Q: What does DFT (r2SCAN) give for a free-standing 0.71 nm thick (110) film of CuAl2 (I4/mcm) (7 atomic layers, both faces Al-terminated and cut 0.77 Å above the next Cu layer) (remark: not checked against measurements)?
A: The energy per atom relative to the bulk crystal at 0 K (excess atoms referenced to Cu metal) is 0.252 eV/atom and the nominal-area surface energy γ (0 K, excess atoms at the chemical potential of bulk Cu metal) is 0.99 J/m2.

Q: What does transition-state theory on r2SCAN+rVV10 give for the reaction Hf(NO3)4 → HfN4O12* (with its ring open) at a full inhibitor layer of butanethiol (bound by BuSH → C4H9S* + ½ H2; 6.1 per nm²) on bare Cu(111) surface (surface cell area 1.48 nm², p = 10 Pa) (remark: not checked against measurements; a higher saddle may lie on the way; a surface atom is drawn up, over an unknown barrier; an unconfirmed saddle; with estimated vibrations)?
A: The activation energy of the reaction from the adsorbed state, from the local Arrhenius slope at 250 °C is 2.78 eV, the lg(A/s⁻¹) for the forward reaction of the adsorbed reactant, T = 250 °C is 13.0, the log10 of the rate constant from the adsorbed state in s⁻¹ at 250 °C is -13.8 and the log10 of the reactive uptake coefficient at 250 °C is -26.1.